Calculated properties

compound & space group & case & method & remark & E$_{FS}$(CH$_{4}$ dissociation, adjacent fragments, r²SCAN) [eV] \\
\hline
Sc2CoCuSn2 & P3m1 & (10-12) surface & r2SCAN meta-GGA & on the Co side of (10−12), next to Co and Sc & -0.26 \\